Calculated properties

compound  symmetry  system  theory  electron affinity χ [eV]
AlInO3(11-20) surface  R3c, no. 161  10.3 Å thick  GGA-PBEsol  4.82
PbSiC2(11-20) surface  P3m1, no. 156  5.1 Å thick  HSE  4.17
MgS2(11-20) surface  R-3m, no. 166  15.9 Å thick  r²SCAN+D4  3.93
Si2CGe(100) surface  Pmn2_1, no. 31  8.4 Å thick  r²SCAN  4.60